DFT (r2SCAN) predicts that an O atom (neighbours Zn at 1.90 Å (which has 3 O), Ga at 1.96 Å (5 O), In at 2.23 Å (5 O), In at 2.49 Å (5 O); 3.26 Å from the defect) at an O vacancy (charge +2; the missing O was bonded to 1 Ga and 2 Zn; nearest metals Zn at 2.1 Å, Zn at 3.1 Å, Zn at 3.3 Å, Zn at 3.4 Å and In at 3.4 Å) in InGaZnO4 in a low-density amorphous state at 5.24 g/cm³ (remark: not checked against measurements; a learned potential made the glass; includes a lasting rearrangement of the glass; without the cell's charged background, about 0.2 eV higher per unit of positive charge; with the core hole its sign may differ) has an initial-state O 1s core-level binding energy shift relative to the O average in the defect-free film of 0.58 eV and a ΔE_B(O 1s, initial state) with respect to the same site in the defect-free cell of 1.15 eV.